| Formula | Symmetry | Case | Functional | Remark | Result |
|---|---|---|---|---|---|
| zinc-blende GaAs | F-43m | As on Ga's site next to interstitial H, charge -1, C3v symmetry, local vibrational mode: the 2nd highest of 2, a bend or wag of H across its bond to As, 2-fold degenerate | r²SCAN | - | H→D isotope shift of the defect's harmonic vibrational frequency -227.9 1/cm; H/D wavenumber ratio in the harmonic approximation on deuteration of the defect 1.408 |
| SnSSe/ZrSe2 van der Waals bilayer in AbC AbC stacking, upper SnSSe layer with S facing ZrSe2, Se facing vacuum and Sn in between | - | site order bottom to top, uppercase = anion, coherently strained layers | HSE06-D3(BJ) on r2SCAN+rVV10 geometries | not checked against measurements | electrostatic potential step Δφ across the slab (vacuum above minus below) 262.4 mV |